First-principles data

With r2SCAN, we obtain for ScIr₂Sn₂ in Pmmn, No. 59 a wavelength of the reflectance dip of 410 nm and a R at the reflectance dip of 41 %. Calculations on Ba₂PuTcO₆ in Fm3̄m, No. 225 with r2SCAN yield an energy separation to the next valence band of the same spin of 0.03 eV.